Pt2Si in P-62m / r²SCAN / bulk modulus 218 GPa
Pb3WO6 in R3, #146 / HSE / calculated band gap 3.15 eV